Simulation summary

RhIrBeB2 in #129 | HSE06 | magnetization M: 0.00 Bohr magnetons per atom
K2PdTe2 in #71 | r2SCAN+rVV10 (remark: without LO-TO splitting) | ω_max(Γ): 199 cm^-1
YInS3 in R3m | r2SCAN+rVV10 | theoretical VBM–CBM gap: 1.47 eV
KPdPb in #11 | PBEsol | resistivity of a square wire of width 8 nm at room temperature: 49.6 micro-ohm cm
LiBiSe2 in #43 | r2SCAN+rVV10 | static dielectric constant κ: 246.3
TlBCl4 in I41/a | r2SCAN | highest zone-centre vibrational wavenumber excluding the longitudinal-optical (LO) shift: 670 cm^-1
AgAuCl2 in Pccm | r2SCAN | electron effective mass: 0.70 m_e
BaPbF6 in #12 | G0W0 with spin-orbit coupling | theoretical VBM–CBM gap: 6.03 eV
MgPdCuBe in #129 | PBEsol | magnetization M: 0.00 Bohr magnetons per atom
Ba2NdGaO5 in #4 | r2SCAN (remark: 4f moments left out) | magnetization M: 0.00 Bohr magnetons per atom
LaTcAsO in #129 | r2SCAN | mean atomic volume: 18.5 Å³ per atom
ordered K0.525Na0.475Cl in #44 | r2SCAN+rVV10 | density: 2.10 g/cm3 | ΔE vs. competing phases: 40 meV atom⁻¹ | atomization energy per atom: 3.35 eV/atom
Sr(PF6)F in #2, gap: G0W0 | the Bethe-Salpeter equation (on r2SCAN's bands) | lowest singlet exciton binding energy from the Bethe–Salpeter equation: 1.495 eV | energy of the first bright exciton relative to the lowest singlet exciton: 115 meV | energy spacing from the lowest singlet exciton (S1) to the first nondark one: 78 meV | total oscillator strength of the lowest bright exciton: 0.23 per nm³ | oscillator strength of the first bright exciton along its strongest polarization direction: 0.7 per nm³ | ΔEST: 275.4 meV
Cs2SrBr4 in #139 | HSE06 | theoretical direct band gap: 5.51 eV
Tm2AgIn in #123 | r2SCAN (remark: 4f moments left out) | magnetization M: 0.00 Bohr magnetons per atom
AgSbP2Se6 in P21 | r2SCAN | magnetization M: 0.00 Bohr magnetons per atom